First-principles data

| Compound | Symmetry | System | Functional | Remark | Result |
|---|---|---|---|---|---|
| zirconium oxide Zr2O | P312, No. 149 | - | a learned potential, on slabs that it relaxed and DFT didn't | - | ⟨γ⟩_Wulff (MLIP-relaxed slabs, not DFT-relaxed) 2.02 J/m^2; percentage area of the dominant form in the equilibrium habit, from slabs optimised with a machine-learned interatomic potential and not DFT 36 %; Wulff shape flatness (MLIP-relaxed slabs, no DFT relaxation) 1.03; equilibrium crystal shape (ECS) elongation from MLFF-relaxed slabs without DFT relaxation 1; sphericity Ψ of the Wulff construction from slabs optimized with a machine-learned interatomic potential and not with DFT 0.95 |
| magnesium nickel oxide MgNi2O4 | I41/amd, No. 141 | - | r²SCAN+U+rVV10 | - | magnetic moment 0.29 μB/atom |
| Ag16Hg8MoSi7O32 | P2, No. 3 | - | r²SCAN | - | formation enthalpy -1.20 eV atom⁻¹ |
| Nb7P4 | C2/m | (20-1) surface | r²SCAN | - | E_surf 2.15 J/m^2 |
| Ag16Cu8OsO4(PO4)7 | P1 | - | r²SCANh | - | ρ 6.35 g/cm^3; decomposition energy ΔEd (compound minus competing phases) 106 meV atom⁻¹ |
| LiRhGa2 | Fm-3m | (111) surface | r²SCAN | - | E_surf 0.96 J/m^2 |
| NbMn2 Laves phase | - | double counting: fixed, kelvin: 300 | r²SCAN+DMFT at 300 K with a fixed double counting, paramagnetic | - | DMFT gap in the paramagnetic phase 0.0 eV; largest long-time local moment (z component, paramagnetic DMFT) 0.72 μ_B; highest DMFT-calculated instantaneous local moment along the quantization axis 2.25 μ_B |
| Ca3CuZr4(AsO4)8 | Fmm2, No. 42 | - | B3LYP | - | mean atomic volume 12.4 Å3/atom |
| PdGeTe4 | P2/m, No. 10 | - | r²SCAN+rVV10 | - | bulk modulus 65 GPa |
| BaSn2 intermetallic | P-3m1, No. 164 | (01-11) facet | BEEF-vdW, on RPBE's structures | - | BEEF-vdW adsorption energy of OOH 2.15 eV |
| Sn3WO6 | C2/c | (100) surface, slab: large | the study of adsorption in HSE06 (starting from r²SCAN's structures) | - | H adsorption energy (HSE06) 0.30 eV |
| ruthenium tantalum oxide RuTaO4 | I41md, No. 109 | (110) facet | r²SCAN | - | E_surf 1.53 J/m^2 |
| bismuth aluminum selenide BiAlSe3 | Ama2, No. 40 | - | a calculation of effective masses (r²SCAN on HSE06+D3's structure, without spin-orbit coupling) | - | mean hole effective mass mh* 1.13 mₑ; smallest principal effective mass of holes 0.59 mₑ; maximum eigenvalue of the hole effective-mass tensor 3.62 mₑ; valence-band DOS effective mass 2.38 mₑ; energy separation to the next band at the valence band maximum 0.37 eV; minimum energy spacing between the highest and second-highest valence bands near the band edge 0.24 eV |
| Ag2HgSiTe3Se | Cm, No. 8 | - | HSE06 with spin-orbit coupling | - | bandgap calculated using HSE06 with SOC 0.80 eV; valence-band-edge spin splitting calculated with HSE06 3 meV; linear spin-splitting coefficient at the valence band maximum (HSE06) 0.36 eV Å; Rashba-like share of the spin pattern at the top of the valence band (HSE06 hybrid functional) 43 %; fraction of the valence-band-edge spin texture along a single axis (HSE06) 96 %; HSE06-calculated overall uniaxial share of spin polarisation at the valence band edge 92 % |
| CuIn3Sb2Te2 | P-4m2 | - | r²SCAN+rVV10 | - | modulus of rigidity 22 GPa; modulus of elasticity in tension 56 GPa |
| BiMn16Si15O48 | P1, No. 1 | - | r²SCAN+U | the magnetic order is undecided | magnetic moment 0.01 μB/atom |
| calcium tin fluoride CaSnF6 | R-3, No. 148 | - | r²SCAN+rVV10 | - | formation enthalpy -3.35 eV atom⁻¹ |
| Zr2Si (dizirconium silicide) | P-62m, No. 189 | (30-31) facet | r²SCAN | - | vacuum work function 3.49 eV |
| Mg2SnGeN4 | Pmn21, No. 31 | silver in an interstitial position (Ag(i)) | the study of a defect (r²SCAN, against HSE06's band edges) | - | defect formation energy at mid-gap under the most favorable growth conditions 4.02 eV; interstitial incorporation energy of silver from its elemental phase, with the Fermi level at the centre of the band gap 4.02 eV |
| GeSiSe3 | C2/m | - | vdW-DF3-opt2 | - | ρ 4.55 g/cm^3; decomposition energy ΔEd (compound minus competing phases) 48 meV atom⁻¹ |
| Ni3Zn | Pm-3m | (100) surface | r²SCAN | - | E_surf 2.15 J/m^2 |
| cerium scandium silicide CeScSi | I4/mmm, No. 139 | - | r²SCAN+rVV10 | - | ρ 4.83 g/cm^3; decomposition energy ΔEd (compound minus competing phases) 22 meV atom⁻¹; energy of cohesion 5.10 eV atom⁻¹; DOS(EF) 1.10 per eV per atom |
| hafnium zinc oxide Hf4Zn2O | C2/m, No. 12 | (100) facet | r²SCAN | - | vacuum work function 4.03 eV |
| ZrBe8Sn7As12P4 | P1, No. 1 | - | r²SCANh | - | formation enthalpy -0.29 eV atom⁻¹ |